Calculated properties

LuBiMoO6 in Pca21 was studied in DFT (r2SCAN), where its atomic volume equals 13 Å3/atom.

YCdSi in I4/mmm was studied in DFT (r2SCAN), where its ρ_ph(300 K) along the best-conducting direction (r2SCAN) equals 13.32 μΩ cm, its resistivity ratio of the least conductive to the most conductive direction at the r2SCAN level equals 2.93, its phonon-limited resistivity at 77 K from the Ziman formula (r2SCAN) equals 2.15 μΩ cm, its temperature coefficient of resistivity (TCR) due to electron-phonon scattering at room temperature, calculated with r2SCAN equals 0.378 % per K, its Drude transport lifetime τ_tr at room temperature equals 20.5 fs and its r2SCAN plasma frequency equals 3.74 eV.